First-principles data

Q: What does AM05 give for CuNa$_2$LiSe$_2$ (space group P-6m2)?
A: The computed minimum direct energy gap is 0.298 eV.